Computed values

corundum-type Mg4Ta2O9 by DFT (PBE) → ΔH_f -2.8 eV atom⁻¹
Fe6ZnGe [P2/m, monoclinic] by DFT-LDA → ΔH_f 0.1 eV atom⁻¹
AuCuPdSn [P3m1, trigonal] by SevenNet-l3i5 (machine-learned potential) → ΔH_f 0.0 eV atom⁻¹
Ag3Br2I [P-6m2, hexagonal] by SevenNet-0 (machine-learned potential) → ΔH_f -0.4 eV atom⁻¹